Simulation summary

r2SCAN+U+rVV10 gives VSeF2 [R-3m] (remark: the magnetic order is undecided) a net magnetic moment μ of 0.75 Bohr magnetons per atom.